Calculations on the (110) surface of MgIrAgIn in F-43m (4.6 Å film) with DFT (LDA) (remark: doubtful: it includes the strain energy of another functional's geometry) yield a surface energy of 1.20 J/m2.

Calculations on the orthorhombic Sr2Sn2Bi(110) surface in Cmmm (4.4 Å film) with PET-OMAD-S (machine-learned potential) yield a surface energy of 0.58 J/m2.

Calculations on the (110) surface of Y5PtAu4 in P4/mmm (7.5 Å film) with hybrid DFT (HSE06) (remark: doubtful: it includes the strain energy of another functional's geometry) yield a surface energy of 1.08 J/m2.

With vdW-DF, we obtain for the trigonal Rb2NaIrBr6(10-10) surface in P-3m1 (12.7 Å film) (remark: doubtful: it includes the strain energy of another functional's geometry) a surface energy of 0.20 J/m2.

Calculations on the tetragonal NbIr8(110) surface in I4/mmm (17.4 Å film) with DFT (r2SCAN) yield a surface energy of 3.00 J/m2.

With mBEEF, we obtain for the monoclinic TaPt5(110) surface in C2/m (14.1 Å film) (remark: doubtful: it includes the strain energy of another functional's geometry) a surface energy of 2.27 J/m2.

Calculations on the trigonal LiYCu2P2(10-10) surface in P-3m1 (10.2 Å film) with DFT-PBEsol yield a surface energy of 1.71 J/m2.

Calculations on the cubic TiNb2Mo(110) surface in F-43m (9.1 Å film) with DFT (r2SCAN) yield a surface energy of 2.19 J/m2.

Calculations on the trigonal Mg2Sc3Pd4(0001) surface in P-3m1 (8.7 Å film) with HISS (remark: doubtful: it includes the strain energy of another functional's geometry) yield a surface energy of 0.97 J/m2.

With DFT-PBEsol, we obtain for the tetragonal CaRhSi(100) surface in P4/nmm (4.1 Å film) a surface energy of 1.33 J/m2.

With WC, we obtain for the (100) surface of SrMg2PtIn in I4mm (13.1 Å film) (remark: doubtful: it includes the strain energy of another functional's geometry) a surface energy of 0.84 J/m2.

Calculations on the (0001) surface of TaMo6 in R-3m (6.4 Å film) with EAM (force field) yield a surface energy of 2.67 J/m2.

Calculations on the trigonal CoPtNi2Si5(11-20) surface in P3m1 (3.7 Å film) with hybrid DFT (HSE06) (remark: doubtful: it includes the strain energy of another functional's geometry) yield a surface energy of 1.15 J/m2.

Calculations on the (311) surface of CaF2 in Fm-3m (6.5 Å film) with HSEsol (remark: doubtful: it includes the strain energy of another functional's geometry) yield a surface energy of 0.92 J/m2. Experiment gives CaF2 (Fm-3m) a surface energy of 0.45 J/m² (experimental).

Calculations on the monoclinic BaSnNb2O8(100) surface in C2/m (4.5 Å film) with hybrid DFT (HSE06) yield a surface energy of 1.55 J/m2.

Calculations on the tetragonal Ca5Mg4Al(101) surface in P4/mmm (7.6 Å film) with DFT (LDA) (remark: doubtful: it includes the strain energy of another functional's geometry) yield a surface energy of 0.81 J/m2.

With hybrid DFT (HSE06), we obtain for the (110) surface of Zr4In2N in I41/amd (7.8 Å film) (remark: doubtful: it includes the strain energy of another functional's geometry) a surface energy of 1.91 J/m2.

With SevenNet-l3i5 (machine-learned potential), we obtain for the hexagonal TiRhP(10-10) surface in P-62m (10.8 Å film) a surface energy of 1.24 J/m2.

With hybrid DFT (HSE06), we obtain for the tetragonal NbVRu2(110) surface in P4/mmm (6.2 Å film) (remark: doubtful: it includes the strain energy of another functional's geometry) a surface energy of 2.96 J/m2.

Calculations on the hexagonal Sc3Pt2Sn3(10-10) surface in P-62m (19.3 Å film) with hybrid DFT (HSE06) (remark: doubtful: it includes the strain energy of another functional's geometry) yield a surface energy of 1.45 J/m2.

Calculations on the orthorhombic Ba2In(010) surface in Pnma (11.7 Å film) with DFT-PBEsol yield a surface energy of 0.46 J/m2.

With DFT-PBEsol, we obtain for the tetragonal WMo2O6(001) surface in P4_2/mnm (8.1 Å film) a surface energy of 1.43 J/m2.

With PET-MAD-S 1.6 (machine-learned potential), we obtain for the (110) surface of Mo5Ag in C2/m (7.7 Å film) a surface energy of 2.81 J/m2.

Calculations on the monoclinic Sr2SbSnP(010) surface in P2_1/m (17.6 Å film) with DFT (r2SCAN) yield a surface energy of 0.63 J/m2.